First-principles data

crystal, space group, method, remark, result
Mg2Cu3Sb, "R-3m, no. 166", DFT-PBEsol, -, ΔHf -0.08 eV atom⁻¹
RuPt, P4/mmm, DFT-r2SCAN, -, density 17.13 g/cc; average nearest-neighbour interatomic distance 2.715 Å; unit-cell edge length a 2.715 Å; unit-cell parameter c 3.895 Å; average Ru-site bond length (12 nearest neighbors) 2.728 Å
ordered SrSe0.5Te0.5, "P4/mmm, no. 123", DFT-r2SCAN, -, density 4.603 g/cc; average nearest-neighbour interatomic distance 3.253 Å; unit-cell edge length a 4.601 Å; unit-cell parameter c 6.507 Å; average Sr-site bond length (6 nearest neighbors) 3.253 Å
CsPbBiF6, P312, DFT-PBEsol, doubtful, harmonic average of the effective mass of holes over crystal directions 2.970 m₀